| formula | space group | case | method | remark | result |
|---|---|---|---|---|---|
| NiGaSi2O6 | R3 | - | r2SCAN+rVV10 | - | average DOS within approximately ±0.4 eV of the Fermi level 0.256 states/eV per atom; spin polarization near E_F -87.50 %; largest on-site spin moment 1.399 μB |
| monoclinic zirconium dioxide | - | In atom occupying a Zr lattice site (In_Zr), 1 out of 16 | r2SCAN meta-GGA | - | length of lattice vector a 5.185 Å; unit cell dimension b 5.216 Å; cell length c 5.338 Å; doped-site bond distance d_avg, averaged over the 7 nearest neighbours 2.224 Å; lattice volume change on a per-atom basis 0.531 % |
| In2Ga3AsSb4 | Imm2 | (100) surface, 8.7 Å film | r2SCAN meta-GGA | - | γ_surf 0.48 J/m² |
| CoSi | P21/c | (001) surface, 9.0 Å film | WC | doubtful: it includes the strain energy of another functional's geometry | γ_surf 2.25 J/m² |